Calculated properties

We ran DFT (r2SCAN) on an O atom (bonded to 2 In, 1 Ga and 1 Zn; 3.62 Å from the defect) at interstitial H (charge +1; as a hydroxyl; nearest metals Zn at 2.5 Å, In at 2.6 Å, Ga at 2.9 Å, Zn at 2.9 Å and Zn at 3.1 Å) in amorphous InGaZnO4 quenched at 3 K/ps (remark: not checked against measurements; a learned potential made the glass; includes a lasting rearrangement of the glass; without the cell's charged background, about 0.2 eV higher per unit of positive charge; with the core hole its sign may differ) and found that its initial-state O 1s core-level shift (CLS) from the mean O binding energy in the defect-free film is 0.22 eV and its change in the atom's initial-state O 1s binding energy on introducing the defect is 0.22 eV.
When Zr-site W in free-standing 1T-ZrSe2 single layer is calculated with r2SCAN+rVV10 with spin–orbit coupling (remark: such values missed their lab check), the (0/−1) thermodynamic transition level above the valence band edge is 0.38 eV, the (0/−1) thermodynamic transition level below the conduction band edge is 0.31 eV and the (0/-1) charge transition level relative to the vacuum level is -5.46 eV.
We ran r2SCAN+rVV10 on adsorbed HI on hydroxylated anatase-TiO2(001), 4.7 terminal OH/nm² (coverage 0.78 per nm², reacted: split into I (on Ti) and H (on O), 1 I-H bond opened) (remark: not checked against measurements; the real surface's reconstruction is left out; other products may be lower) and found that its reactive adsorption energy from the gas (negative if exothermic) is -0.91 eV.
We ran r2SCAN ΔSCF on r2SCAN+rVV10 geometries on an In atom (bonded to 3 C, and to N of the surface) of intact adsorbed InMe3 on bare (100) face of TiN (coverage 0.86 per nm²) (remark: not checked against measurements; the hole is probably overscreened in this small cell) and found that its core-level In 3d5/2 binding-energy shift (relative to In bonded to 3 C in gaseous InMe3, after adding the adsorbate-free surface's work function) is -2.76 eV and its final-state (screening) part of the In 3d5/2 shift (relative to In bonded to 3 C in gaseous InMe3, after adding the adsorbate-free surface's work function) is -2.19 eV.
We ran r2SCAN+rVV10 on (001)-oriented polar orthorhombic Hf0.5Zr0.5O2 (space group Pca2_1) between short-circuited (110)-oriented iridium electrodes (8 cation planes thick, ordered alloy, fcc Ir strained to fit the film, abrupt single-domain model, polarization counted from cubic fluorite, at the interface that the polarization points toward) (remark: not checked against measurements) and found that its distance between the film's outermost cation plane and the first electrode plane is 2.30 angstrom, its buckling of the first electrode layer is 0.18 angstrom, its Bader charge per unit area of the electrode half nearer the interface is -1.78 e/nm², its average Bader charge per O atom in the film's outermost O layer is -1.21 e and its maximum O–cation rumpling at the film's termination (positive for O outward) is 0.44 angstrom.
When gaseous PhNO2 (name: nitrobenzene) is calculated with ωB97M-V//ωB97X-D3(BJ), the cation energy change on optimisation from the neutral molecule's geometry is -0.14 eV and the ΔE_relax (anion, neutral geometry → anion geometry) is -0.38 eV.
When the dissociation of adsorbed CoH(PF3)4 into adsorbed Co(PF3)4 and H on the Al/Co-terminated CoAl(110) surface is calculated with harmonic transition-state theory on optB88-vdW//rev-vdW-DF2 (remark: the same calculation in rev-vdW-DF2 missed its lab check on barriers), the log₁₀ of the forward rate constant kf (s⁻¹) at 200 °C is 11.3, the log₁₀ of the forward rate constant kf (s⁻¹) at 300 °C is 11.7, the log₁₀ of the forward rate constant kf (s⁻¹) at 400 °C is 11.9, the common logarithm of the rate constant of the back reaction in s⁻¹ per site, at 300 °C and unit coverages is -0.4 and the base-10 logarithm of the reactive sticking coefficient at 300 °C is -0.3.
When a single Al adatom on bare InP(110) (unreacted with the surface) is calculated with r2SCAN+rVV10 (remark: this method missed its lab check; may include a change of the surface itself), the adsorption energy relative to the isolated gas-phase atom (positive = exothermic) is 2.58 eV.
When an In atom (bonded to 3 I) of gaseous indium triiodide (InI3) (isolated molecule) is calculated with PBEsol ΔSCF on r2SCAN+rVV10 geometries (remark: its lab check passed, but lacked some of these elements; its calibration, in a metal, may not carry over), the vacuum-referenced In 3d5/2 core-level binding energy calibrated against one experimental peak is 452.28 eV.
When the Zr solute–vacancy exchange jump into a neighboring Au site of Au (No. 225) (2.92 Å jump with fractional vector 0, 0.5, 0.5) is calculated with PBEsol + a wind-force scattering model (remark: the same calculation in r2SCAN missed its lab check; may depend on the cell's size), the wind effective charge–resistivity product K for current along the hop direction (negative if the atom is pushed with the electrons) is -302 micro-ohm cm.
When one CO2 molecule in amorphous SiO2 with one OH group to six Si (modelled as Si36O75H6) (at one cell's bottleneck, in a ring of 10 Si and 10 O atoms, centred 2.44 Å from the nearest atom of the undisturbed glass, closest contact C to O 2.59 Å) is calculated with r2SCAN+rVV10 (remark: not checked against measurements; the glass is a bond-switching model), the activation energy of permeability (peak of the lowest-barrier path across the glass, gas-phase reference) is 0.19 eV, the diffusion energy barrier ΔE_diff (top of the easiest pathway through the glass, with the lowest-energy site as zero) is 0.72 eV and the ZPE correction to the permeation barrier is 0.04 eV.
When SiF on the Si/Ti-terminated C54 TiSi2(131) surface (a < b < c setting) is calculated with r2SCAN+rVV10//rev-vdW-DF2 (remark: the same calculation in rev-vdW-DF2 missed its lab check; some starts fell apart, so it may be short-lived), the formation energy taking HF(g), SiH4(g) and H2(g) as reference states is -2.06 eV.
When a Ga atom (bonded to 4 O; 2.11 Å from the defect) at an O vacancy holding one H (charge +1; as H on metal; the missing O was bonded to 2 Ga and 1 Zn; nearest metals Ga at 1.7 Å, Zn at 1.9 Å, Ga at 2.1 Å, Ga at 2.9 Å and In at 3.5 Å) in amorphous multicomponent oxide with In, Ga and Zn cations in a mole ratio of 1:3:2 is calculated with DFT (r2SCAN) (remark: such values missed their lab check; a learned potential made the glass), the C_Q (e²qQ/h) of ⁷¹Ga is 24.2 MHz and the EFG asymmetry parameter η is 0.62.
We ran RPBE on r2SCAN+rVV10 geometries on a wurtzite-type Al0.67Sc0.33N(0001) capacitor with C-terminated TiC(111) electrodes at zero bias (8 cation planes thick, ordered alloy with zigzag chains of the rarer cation, rock-salt TiC strained to fit the film, single domain) (remark: the same calculation in HSE06 missed its lab check; the electrode is strained by up to 7.1%; an electrode reconstructed; an interface reacted; a band edge is near the Fermi level in r2SCAN+rVV10, so carriers may spill into the film) and found that its electron Schottky barrier height with polarization pointing away from the interface is 2.61 eV, its Schottky barrier for electrons ΦBn (P toward the contact) is 1.21 eV, its φBp at the interface where P points from the electrode into the film is -0.06 eV and its p-type Schottky barrier with polarisation pointing towards the interface is 1.35 eV.
We ran transition-state theory on HSE06-D3(BJ)//r2SCAN+rVV10 on the reaction SiH3* → SiH2* + H* (decomposition of an adsorbed fragment; the group's H moves to a surface Si atom that is three or more bonds from its site, and its Si atom bonds to a surface Si atom that is two bonds from its site) at the two atoms of one dimer (Si-SiH3 and Si-H) on otherwise clean Si(001)-2×1 (2.36 nm² cell) (remark: r2SCAN+rVV10 missed its lab check on barriers; a bare dimer is flat rather than buckled in some state; a spin crossing wasn't calculated) and found that its common logarithm of the reaction rate constant over the barrier (s⁻¹) at T = 400 °C is 5.1, its common logarithm of the reaction rate constant over the barrier (s⁻¹) at T = 600 °C is 6.8, its common logarithm of the reaction rate constant over the barrier (s⁻¹) at T = 800 °C is 7.9 and its common logarithm of the reaction rate constant over the barrier (s⁻¹) at T = 1000 °C is 8.6.
We ran transition-state theory on HSE06-D3(BJ)//r2SCAN+rVV10 on the reaction [C5H9O2]* + MoO2Cl2 → Cl* + [C5H9O2]MoO2Cl at a full inhibitor layer of pivalic acid (bound by tBuCOOH + NH2* → C5H9O2* + NH3; 3.4 per nm²) on amorphous Si3N4 with 4.3 NH2 and 4.3 NH per nm² (1.16 nm² cell, gas at 10 Pa) (remark: not checked against measurements; a higher saddle may lie on the way; an unconfirmed saddle; its edge-sharing tetrahedra may be unusually reactive; one patch of a glass that a learned potential made; the by-product is still bonded; the slab has a lower form; with estimated vibrations) and found that its log10 of the reverse rate constant in s⁻¹ at 400 °C is 6.0.